{"formula": "P2Pt3", "sg": "P-4m2", "xc": "MACE-MPA-0 (machine-learned potential)", "lowest zone-center optical phonon frequency (negative if imaginary) [1/cm]": -71.92}
{"formula": "Ba2SrLa3Ca6", "sg": "I4mm", "case": "+1.5% biaxial strain in the (110) plane", "xc": "CHGNet 0.3.0 (machine-learned potential)", "lowest zone-center optical phonon frequency (negative if imaginary) [1/cm]": 33.35}